Calculations on IrH2Cl6 (C2/c) with HSE06 yield a calculated Eg^dir of 1.39 eV.
With HSE06, we obtain for Ac₂I₂Si (R-3m) a calculated Eg^dir of 0.83 eV, a calculated Eg^SOC of 0.74 eV and a calculated SOC-corrected minimum direct gap of 0.74 eV.